Simulation summary

Task: estimate the DFT (r2SCAN) result for NiIr2Pt (P4mm).
Answer: mean spins with what they induce (Ni) 0.55 μB

Q: What does r²SCAN+U give for BiCrAsO6 (C2)?
A: The mean spins with what they induce (Cr) is 2 μB.

Q: What does r²SCAN+U give for warwickite-type CoFeO(BO3)?
A: The mean spins with what they induce (Co) is 3 μB and the mean spins with what they induce (Fe) is 5 μB.

Task: estimate the r²SCAN+rVV10 result for C8H20Cl2CoN4O4 (P-1).
Answer: mean spins with what they induce (Co) 3 μB

Q: What does r²SCAN+U give for Cs3CrO4 (C2)?
A: The mean spins with what they induce (Cr) is 1 μB.

Task: estimate the DFT (r2SCAN) result for AgAlCr4S8 (F-43m).
Answer: mean spins with what they induce (Cr) 3 μB

Task: estimate the DFT (r2SCAN) result for CsGd2F7 (Cmmm).
Answer: mean spins with what they induce (Gd) 7 μB

Q: What does DFT (r2SCAN) give for Mg6NiCrO8 (P4/mmm)?
A: The mean spins with what they induce (Ni) is 1.72 μB and the mean spins with what they induce (Cr) is 3.78 μB.

Task: estimate the r²SCAN+U result for Sr2CoTeO6 (P-1).
Answer: mean spins with what they induce (Co) 3 μB

Task: estimate the DFT (r2SCAN) result for MgVRh2 (Fm-3m).
Answer: mean spins with what they induce (V) 1.23 μB

Task: estimate the r²SCAN+U result for Cu2Ge3O8 (C2/m).
Answer: mean spins with what they induce (Cu) 1 μB

Task: estimate the r²SCAN+U result for EuAgSb (P63/mmc).
Answer: mean spins with what they induce (Eu) 6.99 μB

Q: What does r²SCAN+U+rVV10 give for Na6NiBr6Cl2 (Fm-3m)?
A: The mean spins with what they induce (Ni) is 2 μB.

Task: estimate the DFT (r2SCAN) result for Li4GeIrO6 (C2).
Answer: mean spins with what they induce (Ir) 1 μB

Task: estimate the DFT (r2SCAN) result for AgPtTeO6 (C2/c).
Answer: mean spins with what they induce (Ag) 0.82 μB

Q: What does DFT (r2SCAN) give for CsTlRuF6 (Imm2)?
A: The mean spins with what they induce (Ru) is 2 μB.

Q: What does r²SCAN+U give for Cs2EuCl4 (I4/mmm)?
A: The mean spins with what they induce (Eu) is 6.96 μB.

Q: What does DFT (r2SCAN) give for orthorhombic YFeO3?
A: The mean spins with what they induce (Fe) is 4.73 μB.

Task: estimate the r²SCAN+U result for Rb2MnVF6 (Fm-3m).
Answer: mean spins with what they induce (Mn) 5 μB and mean spins with what they induce (V) 3 μB

Q: What does r²SCAN+U+rVV10 give for PbCu(SO4)(OH)2 (P21/m)?
A: The mean spins with what they induce (Cu) is 1 μB.

Q: What does DFT (r2SCAN) give for Sr2CoScO5 (P2_1)?
A: The mean spins with what they induce (Co) is 3.8 μB.

Task: estimate the DFT (r2SCAN) result for GdVO4 (P4/nbm).
Answer: mean spins with what they induce (Gd) 7 μB

Q: What does DFT (r2SCAN) give for Ni2RuCu (P4/mmm)?
A: The mean spins with what they induce (Ni) is 0.34 μB and the mean spins with what they induce (Ru) is 0.28 μB.

Task: estimate the r²SCAN+rVV10 result for C10H8ClMnN3O2 (P-1).
Answer: mean spins with what they induce (Mn) 5 μB

Q: What does DFT (r2SCAN) give for RbLiOs2O8 (C2/m)?
A: The mean spins with what they induce (Os) is 1 μB.

Task: estimate the r²SCAN+U result for Li6CoO4 (P4_2/nmc).
Answer: mean spins with what they induce (Co) 3 μB

Task: estimate the DFT (r2SCAN) result for Mn2FeF8 (I-42m).
Answer: mean spins with what they induce (Mn) 4.39 μB and mean spins with what they induce (Fe) 4.8 μB

Q: What does r²SCAN+U give for distorted inverse spinel LiCuVO4?
A: The mean spins with what they induce (Cu) is 1 μB.

Task: estimate the DFT (r2SCAN) result for cubic Gd2Ge2O7.
Answer: mean spins with what they induce (Gd) 7 μB

Task: estimate the r²SCAN+U result for BaV2O5 (Pmmn).
Answer: mean spins with what they induce (V) 1 μB

Task: estimate the DFT (r2SCAN) result for SrFe2P4 (I4/mmm).
Answer: mean spins with what they induce (Fe) 0.55 μB

Q: What does DFT (r2SCAN) give for Li2Hg(HF2)F4 (C2/m)?
A: The mean spins with what they induce (Hg) is 1 μB.